{"compound": "rubidium silicide", "space_group": "P3m1", "method": "HSE06+D3(BJ)", "remark": "doubtful: it includes the strain energy of another functional's geometry", "heat of formation [eV/atom]": 0.11}
{"compound": "Tl2MgSiS4", "space_group": "I-42m", "method": "AM05", "heat of formation [eV/atom]": -0.72}
{"compound": "ZnInGaTeS3", "space_group": "P1", "method": "MACE-MPA-0 (machine-learned potential)", "heat of formation [eV/atom]": -0.59}
{"compound": "PbWO3", "space_group": "Pm-3m", "method": "TPSS", "heat of formation [eV/atom]": -1.56}
{"compound": "ZnCuP", "space_group": "P-62m", "method": "LDA", "remark": "doubtful: it includes the strain energy of another functional's geometry", "heat of formation [eV/atom]": 0.01}
{"compound": "YPtAs", "space_group": "P-6m2", "method": "MACE-MPA-0 (machine-learned potential)", "heat of formation [eV/atom]": -1.22}
{"compound": "LaTaNbAu2", "space_group": "I-4m2", "method": "optB88-vdW", "heat of formation [eV/atom]": -0.13}
{"compound": "Cs2LiGaF6", "space_group": "Fm-3m", "method": "rev-vdW-DF2", "heat of formation [eV/atom]": -2.86}
{"compound": "CsTlSe", "space_group": "P4/nmm", "method": "r²SCAN+rVV10", "remark": "doubtful: it includes the strain energy of another functional's geometry", "heat of formation [eV/atom]": -0.87}
{"compound": "LuIn2Al", "space_group": "P4/mmm", "method": "PET-OMAD-S (machine-learned potential)", "heat of formation [eV/atom]": -0.33}
{"compound": "Sc4CSe3", "space_group": "Cmmm", "method": "MACE-MPA-0 (machine-learned potential)", "heat of formation [eV/atom]": -1.43}
{"compound": "Hg3BiClI2", "space_group": "Pm", "method": "PBEsol", "heat of formation [eV/atom]": -0.32}
{"compound": "ordered SiS0.5Se1.5", "space_group": "Cm", "method": "r²SCAN+rVV10", "heat of formation [eV/atom]": -0.57}
{"compound": "Cd5STe4", "space_group": "Imm2", "method": "optB86b-vdW", "remark": "doubtful: it includes the strain energy of another functional's geometry", "heat of formation [eV/atom]": -0.42}
{"compound": "Rb3Ag2AuCl6", "space_group": "C2/m", "method": "HSE06", "heat of formation [eV/atom]": -1.30}
{"compound": "CdBeSeTe", "space_group": "P3m1", "method": "LDA", "remark": "doubtful: it includes the strain energy of another functional's geometry", "heat of formation [eV/atom]": -0.38}
{"compound": "TiNi5", "space_group": "Cmmm", "method": "vdW-DF-C09", "remark": "doubtful: it includes the strain energy of another functional's geometry", "heat of formation [eV/atom]": -0.32}
{"compound": "YCrSi", "space_group": "P4/nmm", "method": "revTPSS", "remark": "not the ground state; doubtful: it includes the strain energy of another functional's geometry", "heat of formation [eV/atom]": -0.45}
{"compound": "Hf2Zr2O", "space_group": "P4/mmm", "method": "PBEsol", "heat of formation [eV/atom]": -1.13}
{"compound": "NaLiHfF6", "space_group": "P312", "method": "PBEsol", "heat of formation [eV/atom]": -3.40}
{"compound": "BaCo2GeP", "space_group": "I4mm", "method": "OFR2", "remark": "doubtful: it includes the strain energy of another functional's geometry", "heat of formation [eV/atom]": -0.68}
{"compound": "Rb2LuScS4", "space_group": "P2/m", "method": "PBEsol", "heat of formation [eV/atom]": -1.83}
{"compound": "KNaYScTe4", "space_group": "P2/m", "method": "LDA", "heat of formation [eV/atom]": -1.34}
{"compound": "La2AlPb", "space_group": "Amm2", "method": "PBEsol", "heat of formation [eV/atom]": -0.49}
{"compound": "LuGaAl2O6", "space_group": "R3m", "method": "N12", "remark": "doubtful: it includes the strain energy of another functional's geometry", "heat of formation [eV/atom]": -2.70}
{"compound": "TiIrCo2", "space_group": "P4/mmm", "method": "SCAN", "heat of formation [eV/atom]": -0.45}
{"compound": "Y2TiAlC", "space_group": "P4/mmm", "method": "r2SCAN", "heat of formation [eV/atom]": -0.52}
{"compound": "TiMo3Ru4", "space_group": "P-6m2", "method": "MACE-MPA-0 (machine-learned potential)", "heat of formation [eV/atom]": 0.01}
{"compound": "Mg4HfGe3O12", "space_group": "P-1", "method": "r2SCAN", "heat of formation [eV/atom]": -2.52}
{"compound": "InGaPSb", "space_group": "P2_1/m", "method": "optB86b-vdW", "remark": "doubtful: it includes the strain energy of another functional's geometry", "heat of formation [eV/atom]": 0.01}
{"compound": "NaAg4Br5", "space_group": "I4/mmm", "method": "PBEsol+D3(BJ)", "heat of formation [eV/atom]": -0.78}
{"compound": "HfNbSnC", "space_group": "P-3m1", "method": "SevenNet-l3i5 (machine-learned potential)", "heat of formation [eV/atom]": -0.64}